Simulation summary

TiVSnS6 (R3), sheet, 2 layers
functional: rev-vdW-DF2
remark: doubtful: the cells may differ in a second way, such as a distortion that only some of them made, so their differences needn't come from the stated change
workfunction: 6.0 eV

AlIrRhW (I4/mmm)
functional: DFT-HSE06
longitudinal sound speed in the polycrystalline material: 5.897 km s⁻¹
transverse acoustic velocity v_T in polycrystalline form: 3.403 km s⁻¹
Debye temperature from elastic wave velocities: 468.3 K

AsIrZr (P31m)
functional: rMGGAC
near-Fermi-level density of states (DOS, window half-width ≈ 0.4 eV): 0.556 states/eV per atom

Cs₂F₆MnZn (Fm-3m), Al replacing Zn (Al_Zn), sublattice concentration 1/4
functional: optPBE-vdW
remark: doubtful: the moment doesn't fit the electron count, so bands are partly filled on this k-mesh
net μ_spin per cell: 19.54 μ_B
largest single-site spin moment (m_max): 4.500 μ_B

Co₄Fe₄Ni₅ (I4/m), neutral Co monovacancy (V_Co), 26-atom supercell
functional: DFT-r2SCAN
average outward displacement of the defect's nearest neighbors: -0.028 Å
maximum host-atom displacement Δr_max: 0.108 Å

TaSi₂ (tantalum disilicide) (P3₁12)
functional: HSEsol
remark: doubtful: the average over energy may be far from the value at the Fermi level itself, and can even change the other way
near-Fermi-level density of states (DOS, window half-width ≈ 0.4 eV): 0.248 states/eV per atom

Al₂Hf₃ (100) surface (P4₂/mnm), 11.2 Å thick film
functional: DFT-PBEsol
γ_surf: 2.2 J m-2

ordered TaW₄.₅Mo₀.₅ (10-10) surface (P-3m1), 11.6 Å thick film
functional: DFT-r2SCAN
average nearest-neighbour interatomic distance: 2.657 Å
z_max − z_min of the slab's atomic positions: 10.25 Å
shortest interatomic distance d_min: 2.535 Å

AlBCu₂Se₄ (I-4), Pb replacing B (Pb_B), sublattice concentration 1/4
functional: DFT-PBEsol
energy of substitution: 0.9 eV

AgCuGeSe3 (Cc), (010) surface, 18.1 Å film
functional: DFT-PBEsol
E_vac − E_CBM: 4.8 eV

Te₈Ti₅ (C2/m)
functional: r2SCAN+SOC
near-Fermi-level density of states (DOS, window half-width ≈ 0.4 eV): 0.765 states/eV per atom

ILa₅Sn₃ (P6₃/mcm)
functional: DFT-PBEsol
near-Fermi-level density of states (DOS, window half-width ≈ 0.4 eV): 0.876 states/eV per atom